{"compound": "VTi3Zr2O2", "space_group": "Imm2, #44", "method": "DFT-r2SCAN", "a-axis length [Å]": 4.633, "lattice constant b [Å]": 5.965, "length of lattice vector c [Å]": 8.323, "D_calc [g/cm^3]": 5.905, "mean nearest-neighbour (NN) spacing [Å]": 2.132, "minimum distance from Zr to its nearest neighbors [Å]": 2.316}